Calculated properties

| crystal | symmetry | system | method | remark | result |
|---|---|---|---|---|---|
| an adlayer of atomic O on Si-terminated hexagonal MoSi2(10-11) | - | 1.07 nm² cell | rev-vdW-DF2 | the surface itself rearranges; at best metastable in rev-vdW-DF2 | work function (20.6 per nm²) 5.83 eV; mean Bader charge per adsorbate (20.6 per nm²) -1.52 e |
| Al-terminated I4/mmm Al4Ca(001) with a flat, clean surface | - | cut with its top layer 1.53 Å above the next (Al) layer, termination variant 1, primitive surface cell | r²SCAN + Boltzmann transport | this method missed its lab check on pure metals | diffuseness 1 - p of electron scattering (share of drift momentum lost, 0 if specular) 0.207; added resistivity times thickness per surface of a thick film 4.27 μΩ cm nm; diffuseness 1 - p of electron scattering (share of drift momentum lost, 0 if specular) (before relaxation) 0.209; added resistivity times thickness per surface of a thick film (if it were fully diffuse) 20.69 μΩ cm nm |
| amorphous TiO2 with 4.1 OH per nm² | - | reaction Ru(tmm)(CO)3 → Ru(tmm)(CO)2* + CO (Ru(tmm)(CO)3 = tricarbonyl(trimethylenemethane)ruthenium) at a full inhibitor layer of pyridine (bound by pyridine + H* → C5H6N*; 1.4 per nm²), less one molecule per cell,, 1.46 nm² cell | optB88-vdW//r²SCAN+rVV10 | not checked against measurements; an unconfirmed saddle; one patch of a glass that a learned potential made | transition-state energy (relative to the separated reactants) 0.91 eV; activation barrier (from the adsorbed state) 1.72 eV; shift of the transition-state energy by the inhibitor (inhibited less uninhibited surface, each at its best site) 0.18 eV |
| the gas-phase dissociation MoOClBr⁺ → MoOBr + Cl⁺ | - | - | ωB97M-V//ωB97X-D3(BJ) | not checked against measurements | dissociation energy at 0 K 8.17 eV |
| SiH2Cl on the mixed silicon/titanium-terminated Ti5Si3 (0001) surface | - | - | r²SCAN+rVV10//rev-vdW-DF2 | the same calculation in rev-vdW-DF2 missed its lab check; run without spin, with rev-vdW-DF2's change with spin added; the program warned about an electronic state | formation energy (against SiH4(g), HCl(g) and H2(g)) -3.28 eV |
| clean monoclinic HfO2(-111) surface | - | Cl atom (bonded to B, and to Hf of the surface; one of 2 alike) of intact adsorbed BCl3, coverage 0.76 per nm² | HSE06 ΔSCF on r²SCAN+rVV10 geometries | its lab check passed, but had no case like this | core-level Cl 2p3/2 binding energy (from the vacuum level of the adsorbate-free surface, calibrated to one measured line) 204.20 eV |
| B-doped wurtzite AlN with B on 4.17% of cation sites | - | (0001) film at -1% biaxial strain, one quasi-random Al46B2N48 cell, uniform polarization reversal through the layered hexagonal structure | DFT (LDA) | - | spontaneous polarization (half the charge switched along c) 143.2 μC/cm² |
| a 5-atom Mo cluster on monolayer MoS2 | - | lowest flat-lying form | r²SCAN+rVV10 | the flat form isn't level | shortest Mo-Mo distance within the cluster 2.24 Å; shortest distance to a surface S atom 2.26 Å; net Bader charge on the cluster 2.12 e; net Hirshfeld spin moment on the cluster 0.1 μB; adhesion energy against the free cluster frozen in this shape (positive if bound) 5.62 eV |
| low-density amorphous InGaZnO4 (5.24 g/cm³) | - | H atom (neighbours Ga at 1.69 Å (which has 4 O), Ga at 1.85 Å (4 O); nearest O at 2.60 and 2.79 Å) at an O vacancy holding two H (charge +2; as one H on metal and a hydroxyl; the missing O was bonded to 2 Ga and 1 Zn; nearest metals Ga at 1.9 Å, Ga at 1.9 Å, Zn at 2.6 Å, In at 3.6 Å and Ga at 3.8 Å) | DFT (r2SCAN) | such values missed their lab check, which had only other elements; a learned potential made the glass | quadrupole coupling C_Q of ²H 0.073 MHz; field-gradient asymmetry η 0.10 |
| the gas-phase ligand exchange Co(CH2CHCH2)(CO)3 + SiH3N(CH3)2 → Co(N(CH3)2)(CO)3 + SiH3CH2CHCH2 | - | - | PBE0-D3(BJ)//ωB97X-D3(BJ) | not checked against measurements; a ground state's spin is unsure | reaction enthalpy at 298 K 100.6 kJ/mol |
| quartz (silica) | P3221 | point defect Nb_{Si}, in its lowest form at each charge | DFT (r2SCAN) | not checked against measurements | lowest principal value of the elastic dipole (positive if it expands the crystal) (charge +1, Fermi level at the valence band top) -0.2 eV; middle principal value of the elastic dipole (positive if it expands the crystal) (charge +1, Fermi level at the valence band top) 3.7 eV; highest principal value of the elastic dipole (positive if it expands the crystal) (charge +1, Fermi level at the valence band top) 5.7 eV |
| AlN(0001), with NH2 on three in four of the top Al atoms and NH3 on the rest | - | reaction NH2* + BuPO3H2 → O2P(OH)Bu* + NH3 (BuPO3H2 = butylphosphonic acid), 1.00 nm² cell | r²SCAN+rVV10 | the polar slab has an unscreened field | Bader charge of the reacting Al atom at the transition state 2.52 e; Bader charge of the reacting N atom at the transition state -1.25 e; Bader charge of the reacting O atom at the transition state -1.62 e; Bader charge of the reacting H atom at the transition state 0.40 e |
| gaseous AlH2(NiPr2) | - | name: (diisopropylamido)dihydridoaluminium | ωB97M-V//ωB97X-D3(BJ) | - | vertical ionization energy 8.14 eV |
| gas-phase reaction Hf(NiPr2)(OMe)3 → Hf(NHiPr)(OMe)3 + propene | - | - | PBE0-D3(BJ) | - | magnitude of the transition state's imaginary frequency 784 cm-1; C-H distance in the transition state (breaking bond) 1.734 Å; N-C distance in the transition state (breaking bond) 1.572 Å; N-H distance in the transition state (forming bond) 1.128 Å |
| coherently strained Ta on Pt(110) | - | - | r²SCAN+rVV10 | - | biaxial misfit strain (positive if stretched) (against fcc (110) at the same volume per atom) -5.4 % |
| isolated neutral B–Ca atom pair | - | lowest electronic state found | scalar-relativistic r²SCAN | - | highest occupied orbital energy (0.1 Å apart) -3.55 eV; highest occupied orbital energy (0.125 Å apart) -3.60 eV; highest occupied orbital energy (0.15 Å apart) -3.70 eV; highest occupied orbital energy (0.2 Å apart) -3.82 eV; highest occupied orbital energy (0.25 Å apart) -3.79 eV; highest occupied orbital energy (0.3 Å apart) -3.73 eV |
| surface-bound Al(N(CH3)2)2Cl on Al3Ta(110) with aluminum termination | - | - | r²SCAN+rVV10//rev-vdW-DF2 | the same calculation in rev-vdW-DF2 missed its lab check | adsorption energy (negative if bound) -3.32 eV; formation energy (against Al(s), CH4(g), NH3(g), HCl(g) and H2(g)) -0.68 eV |
| wurtzite Al0.75Sc0.25N with Si on 8.33% of the cation sites and C on 8.33% of the anion sites | - | stress-free, one quasi-random Al32Sc12Si4C4N44 cell, single domain | hybrid DFT (HSE06) | not checked against measurements | elastic constant C11 337 GPa; elastic constant C12 152 GPa; elastic constant C13 128 GPa; elastic constant C33 242 GPa; elastic constant C44 112 GPa |
| ferroelectric orthorhombic phase of HfO2 with 50% Zr on cation sites, the dopants filling neighbouring cation layers perpendicular to [100] one after another | - | stress-free, Hf16Zr16O64 cell | r²SCAN+rVV10 | - | mean static permittivity (at fixed strain) 22.9; static permittivity along the long axis a (at fixed strain) 20.0; static permittivity along b (at fixed strain) 24.8; static permittivity along the polar axis c (at fixed strain) 23.8 |
| Cu3Al | Pmmn | copper–aluminum divacancy, with the a axis shorter than b | RPBE | the same calculation in r2SCAN missed its lab check on diffusion in compounds; its lowest form is 2 × Cu vacancy plus Cu on Al's site; a lower path may exist | migration barrier (along a) 0.81 eV; activation energy of diffusion, formation plus migration (along a, stoichiometric crystal at 300 °C) 2.84 eV; migration barrier counted from the lowest metastable state on its path (along a) 0.70 eV; saddle-point energy relative to the unreconstructed defect (along a) 0.72 eV; migration barrier (along b) 0.82 eV; activation energy of diffusion, formation plus migration (along b, stoichiometric crystal at 300 °C) 2.85 eV |
| WOBr2_ads on tungsten (110) | - | - | detailed balance with unit sticking on rev-vdW-DF2 | this method missed its lab check on binding energies; some starts fell apart, so it may be short-lived | log10 of the desorption rate constant in s⁻¹ (200 °C) -37.4; log10 of the desorption rate constant in s⁻¹ (300 °C) -27.6; log10 of the desorption rate constant in s⁻¹ (400 °C) -20.8 |
| gas-phase dissociation BMe2(NMe2) → BMe(NMe2) + CH3 | - | - | ωB97M-V//ωB97X-D3(BJ) | not checked against measurements | bond dissociation energy at 0 K 4.41 eV |
| isolated neutral Na–Mg atom pair | - | lowest electronic state found, relative to the separate atoms | scalar-relativistic r²SCAN | not checked against measurements | interaction energy (0.1 Å apart) 9931.2 eV; interaction energy (0.125 Å apart) 6977.7 eV; interaction energy (0.15 Å apart) 5163.7 eV; interaction energy (0.2 Å apart) 3106.8 eV; interaction energy (0.25 Å apart) 1987.1 eV; interaction energy (0.3 Å apart) 1318.7 eV |
| HfSiO4 | I41/amd | In on Hf's site, with the pure elements as reservoirs | r²SCAN with HSE06 band edges | not checked against measurements | formation energy with Fermi level in mid gap 6.16 eV; most stable charge with Fermi level in mid gap -1 e |
| F-43m InAs containing 5.6×10²⁰ cm⁻³ of B_In defects (3.12% of In sites) | - | periodic array of neutral dopants, at the undoped r2SCAN+rVV10 lattice, no spin-orbit coupling | TASK on r²SCAN geometries | not checked against measurements | shift of the valence band edge on doping (aligned at the host's cores) -0.001 eV; spectral weight kept by the valence band edge 96 %; share of the valence band edge on B 0.3 %; shift of the conduction band edge on doping (aligned at the host's cores) -0.152 eV; spectral weight kept by the conduction band edge 93 %; share of the conduction band edge on B 2.8 % |
| gas-phase DEA channel RuO2(OH) + e⁻ → RuO2 + OH⁻ | - | - | ωB97M-V//ωB97X-D3(BJ) | not checked against measurements | thermochemical threshold energy at 0 K 1.31 eV |
| single rhodium adatom on rhodium (111) with tungsten on a quarter of the top-layer lattice sites | - | - | transition-state theory on RPBE with PBEsol's prefactor | not checked against measurements; the program warned about an electronic state; the added element's arrangement is assumed | rate per path of hopping in the easiest direction (25 °C) 1.5e-05 s⁻¹; rate per path of hopping in the easiest direction (100 °C) 0.043 s⁻¹; rate per path of hopping in the easiest direction (250 °C) 370 s⁻¹; rate per path of hopping in the easiest direction (400 °C) 58000 s⁻¹ |
| Ru(0001) with one hcp-bound O atom per four top-layer Ru atoms (2×2 periodicity) | - | C atom (bonded to 3 H and Si; C-Si 1.86 Å; one of 2 alike) of intact adsorbed SiMe3(NEt2), coverage 0.99 per nm² | r²SCAN ΔSCF on r²SCAN+rVV10 geometries | not checked against measurements; the hole is probably overscreened in this small cell | core-level C 1s binding-energy shift (relative to C bonded to 3 H and Si in gaseous SiMe3(NEt2), after adding the adsorbate-free surface's work function) -0.12 eV; final-state (screening) part of the C 1s shift (relative to C bonded to 3 H and Si in gaseous SiMe3(NEt2), after adding the adsorbate-free surface's work function) -1.32 eV |
| amorphous indium zinc oxide with an atomic In:Zn ratio of 1:2 | - | Zn atom (bonded to 3 O at 1.94 to 1.95 Å), defect-free, quenched sample 2 | LAK on r²SCAN geometries | such values missed their lab check; a learned potential made the glass | quadrupole coupling C_Q of ⁶⁷Zn 49.1 MHz |
| bare rutile SnO2(110) | - | reaction Sn* + HCOOH(g) → Sn(HCOO)* + H* (on O) at a top Sn atom (originally bonded to 5 O), 1.29 nm² cell | rev-vdW-DF2//r²SCAN+rVV10 | not checked against measurements; sensitive to the slab's thickness | reaction energy of the ligand's uptake -2.56 eV |
| aqueous cleavage of the B-O bond of B(OH)2-OPO(OH)2 (a cluster model of borophosphosilicate glass) by F⁻ | - | 3 further explicit waters, etchant at 1 mol/L, associative path | r²SCAN-D4/SMD//B3LYP-D4 | this method missed its lab check; the change with temperature is unreliable | log10 of the Eyring rate per bond in s⁻¹ (80 °C, 1 mol/L of etchant) 7.9 |
| amorphous Si3N4 with 4.3 NH2 and 4.3 NH per nm² | - | reaction N-H* + Ru(tmm)(CO)3 → N-Ru(CO)3(tmm·H)* (Ru(tmm)(CO)3 = tricarbonyl(trimethylenemethane)ruthenium) at a full inhibitor layer of methanesulfonic acid (bound by MeSO3H + NH2* → CH3SO3* + NH3; 3.4 per nm²), 1.16 nm² cell, gas at 10 Pa | transition-state theory on r²SCAN+rVV10 | not checked against measurements; a higher saddle may lie on the way; from a constrained structure, not a true saddle; its edge-sharing tetrahedra may be unusually reactive; one patch of a glass that a learned potential made; the product can fall back, so it assumes a further step that takes 1 s; the slab has a lower form; the true top may be higher; with estimated vibrations | log10 of the net rate per site in s⁻¹, ignoring competing reactions (150 °C) -26.8; log10 of the net rate per site in s⁻¹, ignoring competing reactions (250 °C) -21.8; log10 of the net rate per site in s⁻¹, ignoring competing reactions (350 °C) -19.9 |